Computed values

Crystal; Theory; Reaction energy [kJ/mol]; Singlet-triplet gap of the attacker [kJ/mol]
pathway for Al(NH₂) insertion into the H₃Si-SiH₃ bond; OrbMol (a learned potential, on PBE0 structures); -84.72; 130.87
pathway for AlCl insertion into the H₃Si-SiH₂OH bond; r2SCAN (Psi4); -77.30; 251.22
pathway for B(OH) insertion into the H₃Si-SiH₃ bond; OrbMol (a learned potential, on PBE0 structures); -169.91; 276.15